Calculations on β-trilithium vanadate with DFT (r2SCAN) yield a density ρ of 2.68 g/cm^3, an E_compound − E_competing phases of -155 meV per atom and a cohesive energy per atom of 5.14 eV atom⁻¹.

With r2SCAN+D4, we obtain for BiCdO2Cl (P2_1/m) a density ρ of 6.91 g/cm^3 and an E_compound − E_competing phases of -17 meV per atom.

With DFT (r2SCAN), we obtain for Zr2ZnN (Cmcm) a density ρ of 6.97 g/cm^3, an E_compound − E_competing phases of 27 meV per atom, a cohesive energy per atom of 5.56 eV atom⁻¹ and a total DOS at the Fermi energy of 0.48 per eV per atom.

Calculations on cubic sodium tetraselenoantimonate with r2SCAN+rVV10 yield a density ρ of 4.11 g/cm^3, an E_compound − E_competing phases of -3 meV per atom and a cohesive energy per atom of 3.00 eV atom⁻¹.

Calculations on Nd3Lu (Pm-3m) with DFT (r2SCAN) yield a density ρ of 7.48 g/cm^3, an E_compound − E_competing phases of 29 meV per atom and a total DOS at the Fermi energy of 1.28 per eV per atom.

With DFT (r2SCAN), we obtain for Y2Cu2In (P4/mbm) a density ρ of 6.61 g/cm^3, an E_compound − E_competing phases of -25 meV per atom, a cohesive energy per atom of 4.12 eV atom⁻¹ and a total DOS at the Fermi energy of 0.80 per eV per atom.

With DFT (r2SCAN), we obtain for BaCu2Al3 (Cmcm) a density ρ of 5.02 g/cm^3, an E_compound − E_competing phases of -40 meV per atom, a cohesive energy per atom of 3.77 eV atom⁻¹ and a total DOS at the Fermi energy of 0.21 per eV per atom.

Calculations on La2MnO2Se2 (Cmc2_1) with DFT (r2SCAN) yield a density ρ of 5.96 g/cm^3, an E_compound − E_competing phases of 18 meV per atom and a cohesive energy per atom of 5.82 eV atom⁻¹.

With DFT (r2SCAN), we obtain for Pb2ZrTiO6 (P4mm) a density ρ of 7.82 g/cm^3, an E_compound − E_competing phases of 21 meV per atom and a cohesive energy per atom of 5.93 eV atom⁻¹.

With r2SCAN+rVV10, we obtain for CdGe2O5 (P-1) a density ρ of 6.32 g/cm^3, an E_compound − E_competing phases of 9 meV per atom and a cohesive energy per atom of 4.73 eV atom⁻¹.

With HSE06+D3, we obtain for SmRuH4 (Cmcm) a density ρ of 7.88 g/cm^3 and an E_compound − E_competing phases of -119 meV per atom.

With DFT (r2SCAN), we obtain for Pb2P3O10 (Cm) a density ρ of 5.55 g/cm^3, an E_compound − E_competing phases of 64 meV per atom, a cohesive energy per atom of 4.98 eV atom⁻¹ and a total DOS at the Fermi energy of 0.32 per eV per atom.

Calculations on Sr5Mn5O13 (P4/m) with r2SCAN+U yield a density ρ of 5.40 g/cm^3 and an E_compound − E_competing phases of 4 meV per atom.

With DFT (r2SCAN), we obtain for CaZr(AsO4)2 (I-4m2) a density ρ of 4.58 g/cm^3, an E_compound − E_competing phases of 9 meV per atom and a cohesive energy per atom of 5.40 eV atom⁻¹.

Calculations on Pd4SbAs (Cmc2_1) with r2SCAN+rVV10 yield a density ρ of 10.52 g/cm^3, an E_compound − E_competing phases of 0 meV per atom, a cohesive energy per atom of 4.37 eV atom⁻¹ and a total DOS at the Fermi energy of 0.25 per eV per atom.

Calculations on CaO2 (I4/mmm) with DFT (r2SCAN) yield a density ρ of 3.32 g/cm^3, an E_compound − E_competing phases of 81 meV per atom and a cohesive energy per atom of 4.65 eV atom⁻¹. As measured, it has a density of 3.23 g/cm³.

Calculations on zinc telluride (ZnTe) (F-43m) with r2SCAN+rVV10 yield a density ρ of 5.70 g/cm^3, an E_compound − E_competing phases of -363 meV per atom and a cohesive energy per atom of 2.63 eV atom⁻¹. Experimentally, it has a density of 5.636 g/cm³ (300 K) and a cohesive energy of 2.31 eV per atom (Born-Haber cycle).

With DFT (r2SCAN), we obtain for Sc2RuCu (P4/mmm) a density ρ of 6.32 g/cm^3, an E_compound − E_competing phases of -15 meV per atom, a cohesive energy per atom of 5.04 eV atom⁻¹ and a total DOS at the Fermi energy of 0.60 per eV per atom.

Calculations on SrGd2Se4 (I-42d) with DFT (r2SCAN) yield a density ρ of 6.68 g/cm^3, an E_compound − E_competing phases of 48 meV per atom and a cohesive energy per atom of 5.03 eV atom⁻¹.

With DFT (r2SCAN), we obtain for ScHf2Sb (Cmcm) a density ρ of 9.47 g/cm^3, an E_compound − E_competing phases of -34 meV per atom, a cohesive energy per atom of 5.43 eV atom⁻¹ and a total DOS at the Fermi energy of 0.76 per eV per atom.

Calculations on Ga3Te4 (P-43m) with r2SCAN+rVV10 yield a density ρ of 5.50 g/cm^3, an E_compound − E_competing phases of 105 meV per atom, a cohesive energy per atom of 3.02 eV atom⁻¹ and a total DOS at the Fermi energy of 0.44 per eV per atom.

With r2SCAN+rVV10, we obtain for SrHfSiO5 (C2/c) a density ρ of 5.88 g/cm^3, an E_compound − E_competing phases of 9 meV per atom and a cohesive energy per atom of 6.97 eV atom⁻¹.

Calculations on TiNi2Cu (Pmmn) with DFT (r2SCAN) yield a density ρ of 8.05 g/cm^3, an E_compound − E_competing phases of 23 meV per atom, a cohesive energy per atom of 4.80 eV atom⁻¹ and a total DOS at the Fermi energy of 0.51 per eV per atom.

Calculations on SrPd6Sn4 (P-6m2) with DFT (PBEsol) yield a density ρ of 9.46 g/cm^3, an E_compound − E_competing phases of 7 meV per atom and a total DOS at the Fermi energy of 0.36 per eV per atom.

Calculations on YTiB4 (P6/mmm) with DFT (r2SCAN) yield a density ρ of 4.90 g/cm^3, an E_compound − E_competing phases of 28 meV per atom, a cohesive energy per atom of 6.44 eV atom⁻¹ and a total DOS at the Fermi energy of 0.24 per eV per atom.

With r2SCAN+rVV10, we obtain for SrSn3Se4 (Pm-3m) a density ρ of 5.68 g/cm^3, a cohesive energy per atom of 3.81 eV atom⁻¹ and a total DOS at the Fermi energy of 0.007 per eV per atom.

With DFT (r2SCAN), we obtain for Ba2ZnTeO6 (Fm-3m) a density ρ of 6.92 g/cm^3, an E_compound − E_competing phases of -42 meV per atom and a cohesive energy per atom of 4.69 eV atom⁻¹.

With r2SCAN+rVV10, we obtain for Er2TeSe (R3m) a density ρ of 8.95 g/cm^3, an E_compound − E_competing phases of -24 meV per atom and a total DOS at the Fermi energy of 0.09 per eV per atom.

With r2SCAN+rVV10, we obtain for BiNiSe (F-43m) a density ρ of 9.13 g/cm^3, an E_compound − E_competing phases of 294 meV per atom, a cohesive energy per atom of 3.34 eV atom⁻¹ and a total DOS at the Fermi energy of 0.32 per eV per atom.

With DFT (r2SCAN), we obtain for Y4CdIn3 (P4/mmm) a density ρ of 6.40 g/cm^3, an E_compound − E_competing phases of 19 meV per atom and a total DOS at the Fermi energy of 0.54 per eV per atom.

With DFT (r2SCAN), we obtain for CaMg3Au2 (Pmc2_1) a density ρ of 6.52 g/cm^3, an E_compound − E_competing phases of 14 meV per atom, a cohesive energy per atom of 2.92 eV atom⁻¹ and a total DOS at the Fermi energy of 0.41 per eV per atom.

With DFT (r2SCAN), we obtain for wurtzite-stannite CZGeS (Pmn2_1) a density ρ of 4.40 g/cm^3, an E_compound − E_competing phases of 6 meV per atom and a cohesive energy per atom of 3.67 eV atom⁻¹. When it is measured, the density is 4.35 g/cm³ (orthorhombic wurtz-stannite, calculated from X-ray cell).